Computed values

When BeSe (F-43m) is measured, the band gap is 4.2 eV.
Q: What does DFT-PBEsol give for zinc-blende BeSe?
A: The calculated bandgap is 2.46 eV.

When unstrained CeO2 (Fm-3m) is measured, the band gap is 3.15 eV.
Task: estimate the DFT-HSE06 result for ceria (CeO2) (space group Fm-3m) (+1.5% biaxial strain in the (001) plane).
Answer: calculated bandgap 3.35 eV

Experimentally, unstrained BaF2 (Fm-3m) has a band gap of 10.5 eV.
Q: What does B3LYP give for cubic BaF2 (under uniaxial strain of +1.2% in the [001] direction)?
A: The calculated bandgap is 9.05 eV.

Task: estimate the DFT-PBE result for trigonal GaHSiSr (space group P3m1) (+2% (0001) biaxial strain).
Answer: calculated bandgap 0.35 eV